| compound | symmetry | functional | bulk modulus [GPa] |
|---|---|---|---|
| Nb8Ti7YC16 | P-1 | r2SCAN | 272 |
| Ni9Ti2Zr | R-3m | r2SCAN | 204 |